DFT results

compound & system & functional & remark & stable charge across the gap of bixbyite In2O3 [e] \\
\hline
near-interfacial Al-on-In defect (H added) in Al$_2$O$_3$ (amorphous) on In$_2$O$_3$(001) (bixbyite) & 3.7 Å away from interface 1, within the bixbyite In$_2$O$_3$ & HISS & one site in one model; shallow levels aren't counted & 1 \\